First-principles data

Co substituting for Ni (site 1 of 2) in SrNi4O8 (space group R-3m) (6.25% Co) was studied in DFT-PBEsol, where its lattice constant a equals 5.644 Å, its lattice constant c equals 17.52 Å, its mean distance from the doped site to its 6 nearest neighbours equals 1.881 Å and its change in volume per atom equals -0.524 %.